formula & symmetry & system & functional & remark & log10 of the solubility in S atoms per host atom (100 °C) & log10 of the solubility in S atoms per host atom (400 °C) & log10 of the solubility in S atoms per host atom (800 °C) \\
\hline
W & Pm$\bar{3}$n, No. 223 & S at a vacancy trap site, energetically preferred inequivalent W site, equilibrium vacancies, partial pressures of H$_2$S and H$_2$ both 1 bar, compound formation excluded & PBEsol on rescaled r²SCAN geometries & not checked against measurements & -26.6 & -15.6 & -10.4 \\
MoN & Pnma, No. 62 & S at an interstitial site, S on the N site with the host atom pushed off it, p(H$_2$S) = p(H$_2$) = 1 bar, assuming no compound formation & RPBE on rescaled r²SCAN geometries & not checked against measurements; the defect's cell may have distorted, which slightly raises its energy; the small cell strains the interstitial, raising its energy & -61.2 & -35.2 & -23.0 \\